First-principles data

Task: estimate the HSE06 result for Co4P6N12S (I-43m).
Answer: theoretical Eg (direct) 4.22 eV

Task: estimate the HSE06+D3 result for defect chalcopyrite ZnGa2S4 (#82).
Answer: theoretical Eg (direct) 3.68 eV, mass per unit volume 3.92 g/cm³ and signed distance to the hull of all other phases (positive above) -33 meV atom⁻¹
Experiment gives ZnGa2S4 (I-4) a density of 3.8 g/cm³ (defect chalcopyrite, structure uncertain).

Q: What does HSE06 give for MgIn2S4 (#227)?
A: The theoretical Eg (direct) is 2.75 eV.

Q: What does HSE06 give for LiAlS2 (Pna21)?
A: The theoretical Eg (direct) is 5.38 eV.

Task: estimate the HSE06 result for AlHO (#198).
Answer: theoretical Eg (direct) 6.84 eV

Task: estimate the r2SCAN result for GaRhF6 (#148).
Answer: theoretical Eg (direct) 2.25 eV

Q: What does HSE06 give for La2O2Te (#139)?
A: The theoretical Eg (direct) is 3.06 eV.

Q: What does HSE06 give for TaVO5 (#62)?
A: The theoretical Eg (direct) is 3.58 eV.